Computed values

SbCl$_3$ adsorbate on the clean (111) surface of copper, coverage 1.14 × 10¹⁴ cm⁻², molecular state by r2SCAN+rVV10 (remark: at best metastable, as a reacted form is lower in r2SCAN+rVV10) -> shortest bond from adsorbate Cl to surface Cu 2.53 Å, shortest bond from adsorbate Sb to surface Cu 2.54 Å, largest change in Sb-Cl bond length on adsorption 0.110 Å